With r²SCAN+rVV10, we obtain for the (112) surface of ZnIrB4C16N16 (C2/m) a surface energy γ of 0.25 J/m^2.

With r2SCAN meta-GGA, we obtain for Ba₅Sc₆O₁₄ (Cmc2₁, no. 36) a clamped-ion permittivity ε∞ computed with the r2SCAN functional of 3.43.

With r2SCAN meta-GGA, we obtain for Fe₁₄AlGe (Cmmm, no. 65) a V/N of 11.9 Å^3/atom.

With r²SCAN+D4, we obtain for the (001) face of antimony oxysulfide (P4/nmm, no. 129) a surface energy γ of 0.22 J/m^2.

With r2SCAN meta-GGA, we obtain for the (101̄) face of Tb₂Pt₉Ge₃ (C2/c, no. 15) a surface energy γ of 1.47 J/m^2.

With r2SCAN meta-GGA, we obtain for the (110) face of LaZn₃Ge (I4mm, no. 107) a workfunction of 3.62 eV.

With the Wannier-Mott model (on r²SCAN's masses and permittivity), we obtain for MgZn2Se3 (Cc) (remark: by the Wannier-Mott model) a computed binding energy of the exciton associated with the optical gap of 0.05 eV.

Calculations on La3GaOS5 (Pnma) with r2SCAN meta-GGA yield a total magnetic moment per atom of 0.00 μB per atom.

With HSE06 hybrid DFT, we obtain for alpha-MnMoO4-type chromium orthovanadate (C2/m, no. 12) a formation energy of -2.38 eV atom⁻¹.

With r2SCAN meta-GGA, we obtain for Ca₃Ge₄ (P6₃/m, no. 176) a computed band gap of 0.48 eV.

With r2SCAN meta-GGA, we obtain for a neutral S vacancy in AgPd2PtS4 (P42/m) a M_tot(with vacancy) − M_tot(pristine) of 0.00 μ_B.

Calculations on L12 scandium trialuminide with r2SCAN meta-GGA yield a density of 3.07 g/cm3, an E_hull (compound itself excluded from the hull) of -81 meV per atom, a cohesive energy of 4.18 eV atom⁻¹ and a N(EF) of 0.30 per eV per atom. Measurements on it find a density of 3.032 g/cm³ (X-ray density).

With r2SCAN meta-GGA, we obtain for the (211) face of cubic perovskite strontium nickelate a surface energy γ of 0.90 J/m^2.

Calculations on the (111) face of HfRh₂Au (P4/mmm, no. 123) with the study of adsorption in the RPA (on RPBE's orbitals and structures) yield an energy of on-top CO relative to the most favourable alternative site in the random-phase approximation of 0.07 eV.

With HSE06 hybrid DFT, we obtain for CsNd₂Ag₃Te₅ (Cmcm, no. 63) (remark: 4f levels left out) a computed minimum vertical gap between the valence and conduction bands of 1.73 eV and a computed Eg^SOC of 1.35 eV.

With r2SCAN meta-GGA, we obtain for the (001) face of ScSnTe₃ (P2₁/m, no. 11) a surface energy γ of 0.04 J/m^2.

Calculations on Y₁₂Co₅Ga (Immm, no. 71) with r2SCAN meta-GGA yield a density of 5.40 g/cm3, an E_hull (compound itself excluded from the hull) of 8 meV per atom, a cohesive energy of 4.37 eV atom⁻¹ and a N(EF) of 0.63 per eV per atom.

Calculations on NaGeSbO5 (C2/c) with the study of doping limits (r²SCAN+rVV10, against HSE06's band edges) yield an n-type Fermi-level pinning position below the conduction band edge of -0.13 eV and a Fermi-level limit for hole doping, measured upward from the top of the valence band of 1.29 eV.

With r2SCAN meta-GGA, we obtain for ThMn₃Al₂ (Cmmm, no. 65) a shear modulus of 65 GPa and a modulus of elasticity of 156 GPa.

With the study of adsorption in HSE06 (starting from r²SCAN's structures), we obtain for the (221) face of Cr₃Ni₅ (Cmmm, no. 65) an Ead of Cl using HSE06 of -2.18 eV.

Calculations on ferroelectric LN (R3c, no. 161) with py-sc-fermi, on r²SCAN's energies with HSE06's band edges yield a log₁₀(ne/cm⁻³) at 300 K of 12.6, a depth of the electron chemical potential below the bottom of the conduction band at 300 K of 0.49 eV and a log10 of the dissolved donor concentration in cm⁻³ of 20.4.

With r2SCAN meta-GGA, we obtain for Ce₂Ni₂Zn (Immm, no. 71) a maximum magnetic moment on an individual atom of 0.63 μ_B, a magnetisation μ0M of 0.00 T, a Fermi-level spin polarization magnitude of 0.00 % and a FM stabilisation energy against the most favourable competing order of -10 meV per magnetic atom.

Calculations on Ti₆ZnSn (P6̄m2, no. 187) with DFT (PBEsol) yield a total magnetic moment per atom of 0.00 μB per atom.

With r²SCAN+U, we obtain for Li₄Co₃Ti₃O₇(TeO₆)(TeO₃) (Cm, no. 8) a V/N of 10.9 Å^3/atom.

With HSE06 hybrid DFT, we obtain for PbMg₇Al₈O₈N₈ (P1, no. 1) a total magnetic moment per atom of 0.00 μB per atom.

Calculations on RhAs2 (P21/c) (start: r²SCAN) with G₀W₀@r²SCAN yield a lowest direct QP gap from one-shot GW starting from r2SCAN of 0.87 eV and a ΔEg (direct minus fundamental, G0W0 from r²SCAN) of 0.11 eV. Measurements on RhAs2 (P21/c) find an optical gap of 1.15 eV (300 K, direct).

With r2SCAN meta-GGA, we obtain for LaMg₂Si₂ (P4/mmm, no. 123) (elements: La and Mg) an energy cost of the most favourable interchange of one lanthanum atom and one magnesium atom of 4.11 eV.

With r2SCAN meta-GGA, we obtain for chalcopyrite BeSiP₂ (no spin) a V/N of 16.7 Å^3/atom.

Calculations on ScAlB₃ (R3̄m, no. 166) with r2SCAN meta-GGA yield a weighted surface energy γ̄ (Wulff shape) of 1.839 J/m^2, a Wulff area ratio A_{hkl}/A_total for the dominant form of 29 %, a Wulff shape flatness of 1.63, an elongation ratio of the Wulff shape of 1, a Wulff shape sphericity Ψ of 0.91 and an energy of formation for a particle 5 nanometres in size of -0.399 eV atom⁻¹.

With r²SCAN+rVV10, we obtain for LaNiSn₂ (Cmcm, no. 63) an elongation ratio of the Wulff shape of 1.17, a Wulff shape flatness of 1.003, a Wulff area ratio A_{hkl}/A_total for the dominant form of 43 %, a weighted surface energy γ̄ (Wulff shape) of 1.14 J/m^2, an energy of formation for a particle 5 nanometres in size of -0.521 eV atom⁻¹ and a Wulff shape sphericity Ψ of 0.95.

With r2SCAN meta-GGA, we obtain for Co₂PdSe₄ (Fd3̄m, no. 227) a density of 7.05 g/cm3, an E_hull (compound itself excluded from the hull) of 8 meV per atom, a cohesive energy of 3.73 eV atom⁻¹ and a N(EF) of 0.45 per eV per atom.

Calculations on LiBaSb (P6₃/mmc, no. 194) with r²SCAN+rVV10 yield a bulk modulus K of 34 GPa.